When the Ti_Zr defect (14-fold site) in MgZr6N [P-1, triclinic] (1 in 18) is calculated with HSE03+SOC, the electronic density of states near the Fermi level (within about 0.4 eV) is 0.745 states/eV per atom. When IrCu2Al3 [P4/mmm, tetragonal] is calculated with BLYP, the electronic density of states near the Fermi level (within about 0.4 eV) is 0.316 states/eV per atom.